Formula, Case, Functional, Remark, Result
gas-phase reaction TeH(SMe) → TeH + SMe, -, ωB97M(2)//PBE0-D3(BJ), not checked against measurements; spin-orbit coupling is treated only roughly, "bond dissociation enthalpy, ΔH_298 204.4 kJ mol⁻¹"
the gas-phase reaction Ti(NMe2)4(NH3) → Ti(NMe2)4 + NH3, -, PBE0-D3(BJ), not checked against measurements; a ligand is only loosely held, "bond dissociation enthalpy, ΔH_298 13.7 kJ mol⁻¹; ΔS_rxn at 298 K and 1 bar 117 J/(mol K)"
gas-phase reaction Ti(GeH3)Cl3 → TiCl3 + GeH3, -, CCSD(T)//PBE0-D3(BJ), not checked against measurements, "bond dissociation enthalpy, ΔH_298 169.4 kJ mol⁻¹"
gas-phase reaction AlMe2(iPr-amd) → AlMe2 + iPr-amd, "iPr-amd: N,N'-diisopropylacetamidinato", ωB97M(2)//PBE0-D3(BJ), not checked against measurements, "bond dissociation enthalpy, ΔH_298 514.2 kJ mol⁻¹"
gas-phase reaction Rh(thd)(C2H4)2 → Rh(thd)(C2H4) + C2H4, "thd: 2,2,6,6-tetramethyl-3,5-heptanedionato", PBE0-D3(BJ), not checked against measurements, "bond dissociation enthalpy, ΔH_298 176.7 kJ mol⁻¹; ΔS_rxn at 298 K and 1 bar 181 J/(mol K)"
the gas-phase reaction Sn(iPr-amd)2 → Sn(iPr-amd) + iPr-amd, "iPr-amd: N,N'-diisopropylacetamidinato", PBE0-D3(BJ), not checked against measurements, "bond dissociation enthalpy, ΔH_298 289.9 kJ mol⁻¹; ΔS_rxn at 298 K and 1 bar 246 J/(mol K)"
gas-phase reaction GeF2(OH)2 → GeF(OH)2 + F, -, ωB97M(2)//PBE0-D3(BJ), -, "bond dissociation enthalpy, ΔH_298 529.7 kJ mol⁻¹"
gas-phase reaction InH2(NCO) → InH2 + NCO, -, PBE0-D3(BJ), not checked against measurements, "bond dissociation enthalpy, ΔH_298 388.9 kJ mol⁻¹; ΔS_rxn at 298 K and 1 bar 144 J/(mol K)"
the gas-phase reaction AlH3(OMe2) → AlH3 + Me2O, -, CCSD(T)//PBE0-D3(BJ), -, "bond dissociation enthalpy, ΔH_298 99.0 kJ mol⁻¹"
gas-phase reaction LaCp3(NCMe) → LaCp3 + MeCN, NCMe: acetonitrile, PBE0-D3(BJ), not checked against measurements, "bond dissociation enthalpy, ΔH_298 63.0 kJ mol⁻¹; ΔS_rxn at 298 K and 1 bar 131 J/(mol K)"
gas-phase reaction SbI2 → SbI + I, -, ωB97M-V//PBE0-D3(BJ), -, "bond dissociation enthalpy, ΔH_298 186.1 kJ mol⁻¹; ΔG (298 K, 1 bar) 155 kJ mol⁻¹; ΔG (500 K, 1 bar) 133 kJ mol⁻¹; ΔG (700 K, 1 bar) 110 kJ mol⁻¹"
gas-phase reaction Ru(nacnac)3 → Ru(nacnac)2 + nacnac, "nacnac: N,N'-dimethyl-2,4-pentanediiminato", r²SCAN-D4//PBE0-D3(BJ), not checked against measurements; a ground state's spin is unsure, "bond dissociation enthalpy, ΔH_298 304.4 kJ mol⁻¹"
the gas-phase reaction RhCl2 → RhCl + Cl, -, ωB97M-V//PBE0-D3(BJ), "not checked against measurements; unsure, as CCSD(T) disagrees; spin-orbit coupling is treated only roughly", "bond dissociation enthalpy, ΔH_298 301.6 kJ mol⁻¹; ΔG (298 K, 1 bar) 265 kJ mol⁻¹; ΔG (500 K, 1 bar) 239 kJ mol⁻¹; ΔG (700 K, 1 bar) 212 kJ mol⁻¹"
gas-phase reaction ZrCp2(OtBu)2 → ZrCp2(OtBu) + OtBu, -, ωB97M-V//PBE0-D3(BJ), not checked against measurements, "bond dissociation enthalpy, ΔH_298 398.4 kJ mol⁻¹; ΔG (298 K, 1 bar) 337 kJ mol⁻¹; ΔG (500 K, 1 bar) 294 kJ mol⁻¹; ΔG (700 K, 1 bar) 250 kJ mol⁻¹"
the gas-phase reaction SbCl3(OH2) → SbCl3 + H2O, -, r²SCAN-D4//PBE0-D3(BJ), not checked against measurements; a ligand is only loosely held, "bond dissociation enthalpy, ΔH_298 30.7 kJ mol⁻¹"
the gas-phase reaction CuCl(PH3) → CuCl + PH3, -, r²SCAN-D4//PBE0-D3(BJ), this method missed its lab check, "bond dissociation enthalpy, ΔH_298 198.8 kJ mol⁻¹"
gas-phase reaction Co(CO)2(NO)(thf) → Co(CO)(NO)(thf) + CO, thf: tetrahydrofuran, ωB97M-V//PBE0-D3(BJ), this method missed its lab check; the functionals disagree widely; spin-contaminated, "bond dissociation enthalpy, ΔH_298 91.5 kJ mol⁻¹; ΔG (298 K, 1 bar) 47 kJ mol⁻¹; ΔG (500 K, 1 bar) 16 kJ mol⁻¹; ΔG (700 K, 1 bar) -16 kJ mol⁻¹"
gas-phase reaction PH2Me → PH2 + Me, -, ωB97M-V//PBE0-D3(BJ), -, "bond dissociation enthalpy, ΔH_298 304.6 kJ mol⁻¹; ΔG (298 K, 1 bar) 260 kJ mol⁻¹; ΔG (500 K, 1 bar) 229 kJ mol⁻¹; ΔG (700 K, 1 bar) 198 kJ mol⁻¹"
gas-phase reaction TeMe(NiPr2) → TeMe + NiPr2, -, CCSD(T)//PBE0-D3(BJ), not checked against measurements; spin-orbit coupling is treated only roughly, "bond dissociation enthalpy, ΔH_298 172.0 kJ mol⁻¹"
the gas-phase reaction Hf(OMe)3(OEt) → Hf(OMe)2(OEt) + OMe, -, r²SCAN-D4//PBE0-D3(BJ), not checked against measurements, "bond dissociation enthalpy, ΔH_298 459.1 kJ mol⁻¹"
gas-phase reaction Ca(allyl)2 → Ca(allyl) + allyl, -, ωB97M-V//PBE0-D3(BJ) in PySCF, not checked against measurements, "bond dissociation enthalpy, ΔH_298 258.2 kJ mol⁻¹"
gas-phase reaction Co(nacnac)3 → Co(nacnac)2 + nacnac, "nacnac: N,N'-dimethyl-2,4-pentanediiminato", r²SCAN-D4//PBE0-D3(BJ), not checked against measurements; the functionals disagree widely, "bond dissociation enthalpy, ΔH_298 153.2 kJ mol⁻¹"
gas-phase reaction MgCp(SH) → MgCp + SH, -, PBE0-D3(BJ), not checked against measurements, "bond dissociation enthalpy, ΔH_298 346.6 kJ mol⁻¹; ΔS_rxn at 298 K and 1 bar 115 J/(mol K)"
gas-phase reaction InMe3(CO) → InMe3 + CO, -, CCSD(T)//PBE0-D3(BJ), -, "bond dissociation enthalpy, ΔH_298 16.1 kJ mol⁻¹"